With HSE06, we obtain for B on N's site in BN in F-43m (charge -1, spin 1/2, about C3v symmetry, nucleus: B with 3 N at 1.55 Å and 1 B at 1.73 Å, 1.73 Å from the atom with the most spin) (remark: in a test radical the isotropic part was over 25% off the all-electron value) an isotropic component of the boron-11 hyperfine interaction of 176 MHz and an axial part b of the boron-11 hyperfine tensor (where A∥ = a + 2b) of 29.6 MHz.